Simulation summary

Within HSE06, C5H12Cl2N2Pd (P212121) is found to have a calculated direct band gap of 3.881 eV. Within GW (G₀W₀@r²SCAN), As3 In7 P3 Sb1 (Imm2, #44) is found to have a calculated direct band gap of 0.498 eV.